DFT results

We ran BEEF-vdW on LaAuSb2 (space group P4/nmm) (compare: mixture) and found that its formation energy calculated with the BEEF-vdW functional is -0.749 eV per atom, its BEEF-vdW ensemble standard deviation of the formation energy is 0.130 eV per atom, its ensemble uncertainty of the reaction energy for formation from the competing phases is 51 meV/atom and its ensemble probability of stability against decomposition into its competing phases is 40 %.